the 16-formula-unit cell of α-PbO2-phase TiO2 containing 1 Zn and 2 Sb in place of Ti atoms (most stable configuration found, fully relaxed cell) was studied in HSE06 on r²SCAN+rVV10 geometries (remark: the same calculation in r2SCAN+rVV10 missed its lab check; the rutile cell can't hold a distortion that may lower it; these methods wrongly put other TiO2 phases below rutile; the α-PbO2-type cell's phonons weren't tested), where its energy relative to the rutile phase equals 1.0 meV per formula unit.

Within r²SCAN+rVV10, a surface Zr atom (bonded to 6 O, and to F of the adsorbate; 1.2 Å below the adsorbate-free surface's top heavy atom) beside intact adsorbed CF4 on clean m-ZrO2(-111) (θ = 0.75 nm⁻²) is found to have a shortest bond length Zr-O of 2.02 Å, a longest bond length Zr-O of 2.24 Å and a bond length Zr-F (to the adsorbate) of 2.67 Å.

Vacancy-mediated migration of molybdenum in Ru-Al compound Ru2Al3 [I4/mmm] (substitutional on the Al site, paired with V_Al) was studied in RPBE on r²SCAN geometries (remark: not checked against measurements; activation energies built on it missed their lab check), where its migration barrier (within the (001) plane) equals 0.94 eV, its upper bound on the migration barrier (in all three dimensions) equals 3.45 eV and its top of the highest hop in which the guest moves (above the lowest guest-vacancy pair) equals 0.94 eV.

Within DD-PBE0 on HSE06 geometries, Cl_O in cubic O3Y2 (charge -1, spin 1, about C1 symmetry, nucleus: Y with 6 O at 2.27 to 2.33 Å, 3.62 Å from the atom with the most spin) (remark: hardly checked against measurements for such a metal; the orbital term is left out, and may be large; the isotropic part lacks core polarization) is found to have an isotropic ⁸⁹Y hyperfine coupling a of -11.8 MHz and an axial ⁸⁹Y hyperfine coupling b (A∥ = a + 2b) of -0.75 MHz.